First-principles data

Within r2SCAN shifted to the HSE06 gap, calcium-ferrite-type Ga₂CaO₄ (#62) is found to have an absorption threshold for vertical transitions at α = 1 μm⁻¹ of 5.25 eV, a calculated absorption onset relative to the band gap of 0.17 eV, an absorption threshold for vertical transitions at α = 10 μm⁻¹ of 6.03 eV, a direct optical absorption coefficient α at λ = 589 nm of 0.00 per μm and a limiting efficiency of a 0.5-micrometre-thick solar cell based on the direct absorption spectrum of 0.0 %.
Zn₄TaTi (#216) was studied in DFT (r2SCAN), where its ε2 at 0.5 eV excluding the intraband (Drude) term equals 76, its ε2 at 0.75 eV excluding the intraband (Drude) term equals 54, its ε2 at 1 eV excluding the intraband (Drude) term equals 44, its ε2 at 1.25 eV excluding the intraband (Drude) term equals 34, its ε2 at 1.5 eV excluding the intraband (Drude) term equals 28 and its ε2 at 2 eV excluding the intraband (Drude) term equals 19.
SrCs₂GeCl₆ (#225) was studied in hybrid DFT (HSE06), where its calculated smallest valence-to-conduction band separation at the same k-point equals 4.66 eV and its calculated Eg^SOC equals 4.64 eV.
AlCuPd₂ (#123) was studied in DFT (r2SCAN), where its PDOS(EF) of palladium 4d orbitals per eV per atom of Pd equals 0.089, its PDOS(EF) of copper 3d orbitals per eV per atom of Cu equals 0.062 and its PDOS(EF) of aluminum 3p orbitals per eV per atom of Al equals 0.21.
CaRhSn (Pnma) was studied in DFT (r2SCAN), where its bulk modulus equals 84 GPa.
K2Mo3O10 (C2/c) was studied in DFT (r2SCAN), where its pressure derivative of the band gap equals -27.2 meV/GPa, its calculated hydrostatic deformation potential of the gap (dE_g/dlnV) equals 0.65 eV, its calculated V(∂Eg^dir/∂V) equals 0.68 eV and its bulk modulus −V(∂P/∂V) equals 23.9 GPa.
RuNiAcO₆ (#149) was studied in r2SCAN+U, where its energy above hull (E_hull) equals 23 meV atom⁻¹, its crystal density equals 6.76 g/cm^3 and its spin-orbit-corrected formation energy per atom equals -1.831 eV/atom.
CdCs₂O₂ (#12) was studied in r2SCAN+rVV10, where its average Bader volume of Cs equals 35.7 Å³, its average Bader volume of Cd equals 24.9 Å³ and its average Bader volume of O equals 17.4 Å³.